Calculated properties

Calculations on the (Ge_Si + H_i) complex in 4H-SiC in P63mc (cubic-like Si lattice site (k), N↑ − N↓ = 0 at charge +1 and 1 at charge 0 (moments in μB), local-minimum but not lowest-energy structure at charge +1) with DD-r2SCAN + one-dimensional multiphonon theory with HSE06 coupling (remark: one charge is never the lowest (negative U); one vibration describes it poorly; from an extrapolated curve; other routes probably dominate; such values missed their lab check badly, and real capture can be far faster) yield a direct multiphonon electron capture cross-section at 300 K, charge state +1 of 4.1e-15 cm². Calculations on the (Lu_Hf + Lu_Hf) complex in monoclinic HfO2 in P21/c (total magnetic moment 1 μB for q = +1 and 0 μB for q = 0) with DD-r2SCAN + one-dimensional multiphonon theory with HSE06 coupling (remark: the host also self-traps holes; from an extrapolated curve; near or past the s-wave limit, so it only shows fast capture; such values missed their lab check badly, and real capture can be far faster) yield a direct multiphonon hole capture cross-section at 300 K, charge state 0 of 5.5e-14 cm².